Simulation summary

orthorhombic Mn4Rh3Te4 (No. 25) / r²SCAN / volume per atom: 21 Å³ per atom